First-principles data

Co2Ni3Ru3 in No. 71 was studied in GGA-PBEsol, where its ν (Hill average) equals 0.291, its polycrystalline longitudinal elastic wave velocity vl equals 6.393 km/s, its transverse elastic wave velocity in the polycrystal equals 3.468 km/s and its θD from elastic constants equals 510.6 K.
Within GGA-PBEsol, Co3Pt6NiPd2 in No. 2 is found to have a ν (Hill average) of 0.312, a polycrystalline longitudinal elastic wave velocity vl of 4.905 km/s, a transverse elastic wave velocity in the polycrystal of 2.562 km/s and a θD from elastic constants of 356.7 K.
CaCuC2 in No. 38 was studied in GGA-PBEsol, where its ν (Hill average) equals 0.223, its polycrystalline longitudinal elastic wave velocity vl equals 6.815 km/s, its transverse elastic wave velocity in the polycrystal equals 4.069 km/s and its θD from elastic constants equals 574.6 K.
Y2AuCuGe2 in P3m1 was studied in GGA-PBEsol, where its ν (Hill average) equals 0.263, its polycrystalline longitudinal elastic wave velocity vl equals 4.615 km/s, its transverse elastic wave velocity in the polycrystal equals 2.616 km/s and its θD from elastic constants equals 322.8 K.